Calculated properties

Q: What does r2SCAN+D3(BJ)-ATM+SOC give for Hf2TiSe4Te2 [P3m1] (+6.75% shear strain between [11-20] and [0001])?
A: The electronic density of states near the Fermi level (within about 0.2 eV) is 0.218 states/eV per atom, the strain-induced change in total energy is 3.708 meV/atom and the shear stress σ_s is 0.653 GPa.

Q: What does HISS+SOC give for Au2Ni3Sn2 [R-3m]?
A: The electronic density of states near the Fermi level (within about 0.2 eV) is 0.303 states/eV per atom.

Q: What does r²SCAN give for VW7 [P4/mmm]?
A: The electronic density of states near the Fermi level (within about 0.2 eV) is 0.358 states/eV per atom.

Q: What does BLYP give for MgLaNi2As2 [P-3m1]?
A: The electronic density of states near the Fermi level (within about 0.2 eV) is 0.600 states/eV per atom.